amorphous InGaZnO4 of low density (5.53 g/cm³), O atom (bonded to 1 In, 1 Ga and 2 Zn at 1.87 to 2.48 Å), defect-free, quenched sample 2 by LAK on r2SCAN geometries (remark: such values missed their lab check; a learned potential made the glass) => C_Q (e²qQ/h) of ¹⁷O 3.10 MHz